First-principles data

ordered Ge₀.₂₅Si₀.₇₅ [#10], biaxially strained by -1.5% in the (010) plane / GFN1-xTB (tight binding) / lowest zone-centre optic mode frequency (negative when imaginary) 64.62 1/cm
rock-salt calcium selenide / LDA+SOC / volume 24 Å³ per atom
HfTiRuPtSb₂ [#9], ε_[010] = +1.6%, uniaxial / hybrid DFT (HSE06) / calculated lowest direct bandgap 1.632 eV
Sc₃IrGa₂AlGe₂ [#38] / MS-PBEl / formation energy -0.9 eV atom⁻¹
Sr₂BiTaO₆ [#12] / DFT (PBEsol) / S-wave velocity of the polycrystalline material 2.631 km/s / Debye temperature (elastic) 359.4 K
Pt₄Sn [#87] / DFT (PBEsol) / calculated bandgap energy 0.0 eV
CsRbZn2P2 [P-3m1] / DFT (r2SCAN) / formation energy -0.5 eV atom⁻¹
Cd4SSe3 [R3m] / Stillinger-Weber (force field) (remark: without LO-TO splitting) / top zone-centre optical mode 359 1/cm
Cd4Hg2S3TeSe2 [Cm] / Stillinger-Weber (force field) / lowest zone-centre optic mode frequency (negative when imaginary) 52.16 1/cm
Ca₄AuGa [#123] / r2SCAN+SOC / volume 30 Å³ per atom
Na₂AgAuF₄ [#6] / WC / DOS within ~0.4 eV of EF 0.248 states/eV per atom
HgZn₅S₆ [#156] / Stillinger-Weber (force field) / Voigt–Reuss–Hill shear modulus 22.87 GPa / Hill-averaged Young's modulus 62.52 GPa / single-crystal elastic constant C11 106.6 GPa / single-crystal elastic constant C12 59.67 GPa / single-crystal elastic constant C13 63.08 GPa / single-crystal elastic constant C33 120.7 GPa
Sr₂AuAs [#225] / PET-OMat-S (machine-learned potential) / lowest zone-centre optic mode frequency (negative when imaginary) 60.29 1/cm
BaMgAg [P4/nmm] / WC / formation energy -0.2 eV atom⁻¹
Cd₅ZnSSe₅ [#146], biaxially strained by -1% in the (0001) plane / hybrid DFT (HSE06) / calculated lowest direct bandgap 1.749 eV / energy relative to the unstrained structure 1.608 meV per atom / average in-plane stress (tensile positive) -0.949 GPa
AuBiO4 [I-4] / hybrid DFT (HSE06) / theoretical density 7.924 g cm⁻³ / average nearest-neighbour interatomic distance 1.979 Å / unit-cell parameter a 6.271 Å / lattice parameter c 5.009 Å / mean distance between the bismuth site and the 4 closest atoms 2.020 Å
RuPdNi₂Si₈ [#123] / PET-OMat-S (machine-learned potential) / lowest zone-centre optic mode frequency (negative when imaginary) 111.3 1/cm
In₄GaAsBi₄ [#44] / DFT (r2SCAN) / calculated bandgap energy 0.0 eV
Li2ZnSc2Se4S [Cm] / DFT (PBEsol) / K0 38 GPa
Al₆SbAs₅ [#8] / hybrid DFT (HSE06) / volume 25 Å³ per atom
ordered GaSb₀.₂As₀.₈ [#82] / GFN1-xTB (tight binding) / volume 25 Å³ per atom
Ga5Al3N7Sb [P3m1] / MACE-MPA-0 (machine-learned potential) / volume 13 Å³ per atom
CsSnGaF₆ [#1], ε_[001] = -3.6%, uniaxial / DFT (PBEsol) / lowest zone-centre optic mode frequency (negative when imaginary) 47.02 1/cm
ScNbO4 [F-43m] / hybrid DFT (HSE06) / K0 80 GPa